Simulation summary

Si substituting for Ga adjacent to N substituting for P in gallium phosphide GaP (0 charge state, C_3v configuration) was studied in RPBE at r2SCAN's lattice, where its bond length r(N–Si) at the defect centre (64-site cell, one-point Brillouin-zone sampling) equals 1.841 angstrom. Si substituting for Y adjacent to N substituting for O in cubic O3Y2 (C1 geometry, q = 0) was studied in HSE06 at r2SCAN's lattice, where its bond length r(N–Si) in the defect centre equals 1.741 angstrom and its average distance between the defect Si atom and 3 neighboring O atoms equals 1.722 angstrom.